Calculated properties

Ga3In2P4Sb [Cm] was studied in GGA-PBEsol, where its orientationally averaged effective hole mass (harmonic average) equals 0.121 mₑ.

tetragonal ScZrSi2Sb2 [P4mm] was studied in HSE06 hybrid DFT, where its electronic DOS in a window of about ±0.2 eV centered on the Fermi energy equals 0.358 states/eV per atom, its Hill shear modulus equals 78.48 GPa, its Hill-averaged Young's modulus equals 186.1 GPa, its single-crystal elastic constant C11 equals 181.6 GPa, its single-crystal elastic constant C12 equals 61.24 GPa and its single-crystal elastic constant C13 equals 53.29 GPa.